Calculated properties

r²SCAN+D3(BJ) run on C51H33Cl3O4S4 (P1) (remark: doubtful: the cell isn't fully relaxed) finished: orientationally averaged effective hole mass (harmonic average) = 4.182 m_e
GGA-PBEsol run on Mg3Zn3S2Se4 (P3m1) finished: orientationally averaged effective hole mass (harmonic average) = 0.395 m_e
HSE06+D3 run on C8H18As2O4 (C2/m), under an applied pressure of 4 GPa (remark: doubtful) finished: orientationally averaged effective hole mass (harmonic average) = 3.870 m_e
GGA-PBEsol run on In2CS (P-4m2) finished: orientationally averaged effective hole mass (harmonic average) = 0.141 m_e, Hill-averaged shear modulus GH = 37.03 GPa, Hill-averaged Young's modulus = 97.13 GPa, elastic modulus C11 = 157.6 GPa, elastic modulus C12 = 31.64 GPa
HSE06+D3 run on CBr3F3Si (C2/m) (remark: doubtful) finished: orientationally averaged effective hole mass (harmonic average) = 2.141 m_e
GGA-PBEsol run on Li2CN2 (I4/mmm), +0.5% biaxial strain in the (001) plane finished: orientationally averaged effective hole mass (harmonic average) = 1.110 m_e, E_strain = 0.066 meV/atom, mean in-plane stress (negative in compression) = 0.323 GPa
DFT-LDA run on TiSi2O6 (C2), +3.6% [010] uniaxial strain (remark: doubtful) finished: orientationally averaged effective hole mass (harmonic average) = 2.485 m_e
GGA-PBEsol run on cubic ScPb2TaO6 (Fm-3m), at 3 GPa finished: orientationally averaged effective hole mass (harmonic average) = 0.442 m_e
r²SCAN+D3(BJ) run on AuCl3 (gold(III) chloride) (P2_1/c), under an applied pressure of 2 GPa (remark: doubtful) finished: orientationally averaged effective hole mass (harmonic average) = 2.023 m_e
r²SCAN+rVV10 run on C8H7ClO2Ru (P-1) (remark: doubtful) finished: orientationally averaged effective hole mass (harmonic average) = 7.358 m_e
r²SCAN run on ordered Al2Te0.5Se2.5 (C2) finished: orientationally averaged effective hole mass (harmonic average) = 1.092 m_e, median photon energy of the optical transitions = 5.103 eV
GGA-PBEsol run on PbSb2O6 (lead metaantimonate) (P-31m), +0.75% [1-100] uniaxial strain finished: orientationally averaged effective hole mass (harmonic average) = 0.675 m_e, E_strain = 0.357 meV/atom, σ (uniaxial, tension positive) = 1.121 GPa
r²SCAN run on ordered MgCu2Si0.5Ge0.5S3Se (Cm), under an applied pressure of 15 GPa finished: orientationally averaged effective hole mass (harmonic average) = 0.591 m_e
r²SCAN+D3(BJ) run on SiH4 (silane) (I-43m), -0.8% biaxial strain parallel to (111) (remark: doubtful) finished: orientationally averaged effective hole mass (harmonic average) = 1.309 m_e
rev-vdW-DF2 run on ordered PbZnSe0.5Te1.5 (P3m1) finished: orientationally averaged effective hole mass (harmonic average) = 0.480 m_e
GGA-PBEsol run on LiCd2InSe4 (I-42m), -1.5% biaxial strain in the (001) plane finished: orientationally averaged effective hole mass (harmonic average) = 0.289 m_e, E_strain = 1.501 meV/atom, mean in-plane stress (negative in compression) = -0.581 GPa
BEEF-vdW run on Cs2ScAgH6 (Fm-3m) (remark: doubtful) finished: orientationally averaged effective hole mass (harmonic average) = 1.150 m_e
GGA-PBEsol run on CsLiTeBr4Cl2 (C2), under an applied pressure of 8 GPa finished: orientationally averaged effective hole mass (harmonic average) = 0.695 m_e
r²SCAN-L run on C16H11BrO (P2_1/c) finished: orientationally averaged effective hole mass (harmonic average) = 5.194 m_e
rev-vdW-DF2 run on ordered LiMg0.5Zn0.5F3 (P4/mmm) (remark: doubtful) finished: orientationally averaged effective hole mass (harmonic average) = 1.145 m_e
rVV10 run on C16H48Ge4Al2P2 (P-1) (remark: doubtful) finished: orientationally averaged effective hole mass (harmonic average) = 3.316 m_e
r²SCAN run on InTaO4 (indium tantalate) (Cmcm), -2.4% biaxial strain parallel to (001) finished: orientationally averaged effective hole mass (harmonic average) = 1.443 m_e, E_strain = 8.861 meV/atom, mean in-plane stress (negative in compression) = -3.954 GPa
r²SCAN+D4 run on C11H17NO3 (P1) (remark: doubtful) finished: orientationally averaged effective hole mass (harmonic average) = 4.778 m_e
r²SCAN+rVV10 run on ordered SnSe0.5Te0.5 (Pmn2_1), +2.4% [100] uniaxial strain finished: orientationally averaged effective hole mass (harmonic average) = 0.193 m_e, E_strain = 2.243 meV/atom, σ (uniaxial, tension positive) = 0.988 GPa